Simulation summary

## dehydrated amorphous SiO2 surface exposing strained silicon atoms and bearing 1.4 free OH groups per square nanometer, Si atom (bonded to 2 H and 2 N) of intact adsorbed SiH2(NEt2)2, surface coverage 0.69 nm⁻²
r2SCAN ΔSCF on r2SCAN+rVV10 geometries results
remark: its lab check passed, but had no case like this; one small patch, and a learned potential made the glass; the surface is metastable, as it has a lower form; at best metastable, as a reacted form is lower
EB(Si 2p3/2) (adsorbate-free surface E_vac = 0, calibrated to one experimental line): 107.48 eV
XPS chemical shift of Si 2p3/2 from the substrate component: -1.33 eV
initial-state term of ΔEB(Si 2p3/2) relative to the substrate line: -0.76 eV
Si 2p3/2 final-state shift vs. the substrate line: -0.57 eV

## bare NiSi(010), in the setting Pnma, whose b is the shortest axis, surface Si atom (bonded to H, 4 Ni and Si; 0.1 Å above the adsorbate-free surface's top heavy atom) beside intact adsorbed AlHMe2, coverage 0.89 per nm²
r2SCAN ΔSCF on r2SCAN+rVV10 geometries results
remark: its lab check passed, but had no case like this; the thin slab distorts; the surface is metastable, as it has a lower form; partly dissociated, with a bond stretched by over 18%; at best metastable, as a reacted form is lower
BE(Si 2p3/2) relative to the Fermi edge with single-line experimental calibration: 99.46 eV
XPS chemical shift of Si 2p3/2 from the substrate component: -0.10 eV
initial-state term of ΔEB(Si 2p3/2) relative to the substrate line: -0.19 eV
Si 2p3/2 final-state shift vs. the substrate line: 0.09 eV

## clean CoSi2(111) with the surface stacking sequence Si/Co/Si, surface Si atom (bonded to 3 Co, and to N of the adsorbate; 0.1 Å above the adsorbate-free surface's top heavy atom) beside intact adsorbed SiH3(NMe2), surface coverage 0.91 nm⁻²
PBEsol ΔSCF on r2SCAN+rVV10 geometries results
remark: its lab check passed, but had no case like this; at best metastable, as a reacted form is lower
BE(Si 2p3/2) relative to the Fermi edge with single-line experimental calibration: 99.58 eV
XPS chemical shift of Si 2p3/2 from the substrate component: 0.01 eV

## (100)-oriented Si0.5Ge0.5 in the 2×1 dimer reconstruction with one chemisorbed H at every dimer atom, surface Si atom (bonded to H, Si and Ge, and to Cl of the adsorbate; 0.1 Å below the adsorbate-free surface's top heavy atom) beside reacted GaCl3 (inserted into a surface Ge-Si bond), surface coverage 0.82 nm⁻²
HSE06 ΔSCF on r2SCAN+rVV10 geometries results
remark: its lab check passed, but had no case like this; one random arrangement of the alloy; other products may be lower
EB(Si 2p3/2) (adsorbate-free surface E_vac = 0, calibrated to one experimental line): 105.28 eV
XPS chemical shift of Si 2p3/2 from the substrate component: 1.27 eV

## OH- and H-passivated Si(100)-2×1 (one of each per dimer, OH lining one side of the row and H the other), surface Si atom (bonded to H, O and 2 Si; 1.4 Å below the adsorbate-free surface's top heavy atom; one of 2 alike) beside reacted GeCl4 (split into Cl3Ge (on Si) and Cl (on Si)), surface coverage 0.85 nm⁻²
HSE06 ΔSCF on r2SCAN+rVV10 geometries results
remark: its lab check passed, but had no case like this; the surface is metastable, as it has a lower form; includes a rearrangement of the slab; other products may be lower
EB(Si 2p3/2) (adsorbate-free surface E_vac = 0, calibrated to one experimental line): 104.82 eV
XPS chemical shift of Si 2p3/2 from the substrate component: 1.13 eV

## bare Al(111), Si atom (in C3H9Si; bonded to 3 C, and to Al of the surface) of the adsorbed product of the step SiHMe3 → SiMe3* + H*, coverage 0.91 per nm²
RPBE ΔSCF on r2SCAN+rVV10 geometries results
remark: its lab check passed, but had no case like this; the product may have lower forms
BE(Si 2p3/2) relative to the Fermi edge with single-line experimental calibration: 99.37 eV

## Ru(0001), with a full layer of H in fcc hollows, Si atom (in a molecule with no bond to the surface; bonded to N and 3 C) of intact adsorbed SiMe3(NEt2), coverage 0.99 per nm²
r2SCAN ΔSCF on r2SCAN+rVV10 geometries results
remark: its lab check passed, but had no case like this; at best metastable, as a reacted form is lower; the hole is probably overscreened in this small cell
BE(Si 2p3/2) relative to the Fermi edge with single-line experimental calibration: 100.10 eV

## diamond (111) capped by a monolayer of H, one on each top C, Si atom (in C3H9Si; bonded to 3 C, and to C of the surface) of the adsorbed product of the step C-H* + SiMe3(NMe2) → C-SiMe3* + HNMe2, surface coverage 1.14 nm⁻²
PBEsol ΔSCF on r2SCAN+rVV10 geometries results
remark: its lab check passed, but had no case like this; the product may have lower forms
EB(Si 2p3/2) (adsorbate-free surface E_vac = 0, calibrated to one experimental line): 104.54 eV

## 0.25 ML O(fcc)/Ir(111)-(2×2), Si atom (bonded to 2 C and 2 Cl) of intact adsorbed SiMe2Cl2, surface coverage 0.98 nm⁻²
PBEsol ΔSCF on r2SCAN+rVV10 geometries results
remark: its lab check passed, but had no case like this; at best metastable, as a reacted form is lower
BE(Si 2p3/2) relative to the Fermi edge with single-line experimental calibration: 101.54 eV

## bare Pt(111) slab, Si atom (in SiH; bonded to H, and to 3 Pt of the surface) of reacted SiH2I2 (split into SiH (on Pt), H (on Pt) and 2 × I (on Pt)), surface coverage 0.94 nm⁻²
r2SCAN ΔSCF on r2SCAN+rVV10 geometries results
remark: its lab check passed, but had no case like this; other products may be lower
BE(Si 2p3/2) relative to the Fermi edge with single-line experimental calibration: 99.61 eV

## bare β-Si3N4(0001), Si atom (bonded to 3 H and Si; 2.5 Å above the adsorbate-free surface's top heavy atom) of intact adsorbed Si2H6, coverage 0.67 per nm²
r2SCAN ΔSCF on r2SCAN+rVV10 geometries results
remark: its lab check passed, but had no case like this; the surface is metastable, as it has a lower form; at best metastable, as a reacted form is lower
EB(Si 2p3/2) (adsorbate-free surface E_vac = 0, calibrated to one experimental line): 106.05 eV
XPS chemical shift of Si 2p3/2 from the substrate component: -0.76 eV
initial-state term of ΔEB(Si 2p3/2) relative to the substrate line: -0.96 eV
Si 2p3/2 final-state shift vs. the substrate line: 0.20 eV

## bare Cu(111), Si atom (in SiH2; bonded to 2 H, and to 3 Cu of the surface) of the adsorbed product of the step SiH3* → SiH2* + H* (earlier: SiH4 dissociates at its bond to H), coverage 1.14 per nm²
PBEsol ΔSCF on r2SCAN+rVV10 geometries results
remark: its lab check passed, but had no case like this; the product may have lower forms
BE(Si 2p3/2) relative to the Fermi edge with single-line experimental calibration: 99.34 eV

## clean hexagonal La2O3(0001), Si atom (in Cl4Si2; bonded to 2 Cl and Si, and to O of the surface; one of 2 alike) of reacted Si2Cl6 (split into Cl4Si2 (on La and O) and 2 × Cl (on La)), surface coverage 0.83 nm⁻²
r2SCAN ΔSCF on r2SCAN+rVV10 geometries results
remark: its lab check passed, but had no case like this; other products may be lower; a little less sure, as it converged slowly
EB(Si 2p3/2) (adsorbate-free surface E_vac = 0, calibrated to one experimental line): 106.69 eV

## pristine TiN (100) facet, Si atom (in CH3Cl2Si; bonded to C and 2 Cl, and to Ti of the surface) of reacted SiMeCl3 (split into CH3Cl2Si (on Ti) and Cl (on Ti)), surface coverage 0.86 nm⁻²
RPBE ΔSCF on r2SCAN+rVV10 geometries results
remark: its lab check passed, but had no case like this; other products may be lower
BE(Si 2p3/2) relative to the Fermi edge with single-line experimental calibration: 101.13 eV

## bare monoclinic HfO2(001), Si atom (in C3H9Si; bonded to 3 C, and to O of the surface) of reacted SiHMe3 (split into C3H9Si (on Hf and O) and H (on Hf)), coverage 0.95 per nm²
r2SCAN ΔSCF on r2SCAN+rVV10 geometries results
remark: its lab check passed, but had no case like this; the surface is metastable, as it has a lower form; other products may be lower
EB(Si 2p3/2) (adsorbate-free surface E_vac = 0, calibrated to one experimental line): 106.56 eV

## pristine InP (110) facet, Si atom (bonded to 2 N and 2 C) of intact adsorbed SiMe2(NMe2)2, surface coverage 0.68 nm⁻²
r2SCAN ΔSCF on r2SCAN+rVV10 geometries results
remark: its lab check passed, but had no case like this
EB(Si 2p3/2) (adsorbate-free surface E_vac = 0, calibrated to one experimental line): 106.26 eV

## bare cubic TaN(100), distorted, Si atom (bonded to 2 H and 2 Cl, and to N of the surface) of intact adsorbed SiH2Cl2, coverage 0.65 per nm²
RPBE ΔSCF on r2SCAN+rVV10 geometries results
remark: its lab check passed, but had no case like this; the thin slab distorts; the surface is metastable, as it has a lower form; the slab is probably too thin, so it may be 0.4 eV off; at best metastable, as a reacted form is lower
BE(Si 2p3/2) relative to the Fermi edge with single-line experimental calibration: 102.05 eV

## OH-terminated GaN(0001) with H2O replacing OH on one in four of the top Ga atoms, Si atom (in C3H9Si; bonded to 3 C, and to O of the surface) of reacted SiMe3Cl (split into C3H10OSi (with OH from the slab, with no bond to the surface) and Cl (on Ga)), surface coverage 0.95 nm⁻²
HSE06 ΔSCF on r2SCAN+rVV10 geometries results
remark: its lab check passed, but had no case like this; the slab has an unscreened polarization field; the surface is metastable, as it has a lower form; the slab's own field lowers the top's lines by roughly 0.2 eV against the substrate's; other products may be lower
EB(Si 2p3/2) (adsorbate-free surface E_vac = 0, calibrated to one experimental line): 105.85 eV

## pristine Cu2O (111) facet, Si atom (in C8H21N2Si; bonded to H and 2 N, and to O and Cu of the surface) of reacted SiH2(NEt2)2 (split into C8H21N2Si (on Cu and O) and H (on Cu)), surface coverage 0.81 nm⁻²
PBEsol ΔSCF on r2SCAN+rVV10 geometries results
remark: its lab check passed, but had no case like this; another termination may be more stable; the surface is metastable, as it has a lower form; includes a rearrangement of the slab; other products may be lower
EB(Si 2p3/2) (adsorbate-free surface E_vac = 0, calibrated to one experimental line): 106.72 eV

## bare Mo(110), Si atom (in SiH2; bonded to 2 H, and to 4 Mo of the surface) of reacted SiH3Cl (split into SiH2 (on Mo), H (on Mo) and Cl (on Mo)), coverage 0.89 per nm²
PBEsol ΔSCF on r2SCAN+rVV10 geometries results
remark: its lab check passed, but had no case like this; other products may be lower
BE(Si 2p3/2) relative to the Fermi edge with single-line experimental calibration: 99.29 eV

## fluorinated wurtzite ZnO(0001), with 5.6 bridging F per nm², Si atom (in C3H9Si; bonded to 3 C, and to F of the surface) of reacted SiMe3Cl (split into C3H9FSi (with F from the slab, with no bond to the surface) and Cl (on Zn)), surface coverage 0.92 nm⁻²
PBEsol ΔSCF on r2SCAN+rVV10 geometries results
remark: its lab check passed, but had no case like this; the slab has an unscreened polarization field; the slab's own field lowers the top's lines by roughly 0.2 eV against the substrate's; other products may be lower
EB(Si 2p3/2) (adsorbate-free surface E_vac = 0, calibrated to one experimental line): 106.95 eV

## bare C54-phase TiSi2(001), Si atom (in C3H9Si; bonded to 3 C, and to Si of the surface) of reacted SiMe3F (split into C3H9Si (on Si and Ti) and F (on Ti)), surface coverage 0.64 nm⁻²
PBEsol ΔSCF on r2SCAN+rVV10 geometries results
remark: its lab check passed, but had no case like this; the thin slab distorts; the surface is metastable, as it has a lower form; other products may be lower
BE(Si 2p3/2) relative to the Fermi edge with single-line experimental calibration: 100.08 eV
XPS chemical shift of Si 2p3/2 from the substrate component: 0.92 eV

## hydroxylated α-Al2O3(0001), with 15.3 bridging OH per nm², Si atom (in a molecule with no bond to the surface; bonded to O and 3 C) of intact adsorbed SiMe3(OMe), coverage 0.73 per nm²
r2SCAN ΔSCF on r2SCAN+rVV10 geometries results
remark: its lab check passed, but had no case like this
EB(Si 2p3/2) (adsorbate-free surface E_vac = 0, calibrated to one experimental line): 105.77 eV